Computed values

According to PBEsol on HSE06 bands, CB electrons in calcium oxide (CaO) has a highest phonon energy of 71 meV. According to r²SCAN, hexagonal tantalum gallium carbide (Ta4GaC3) (P63/mmc, #194) has a highest phonon energy of 85 meV.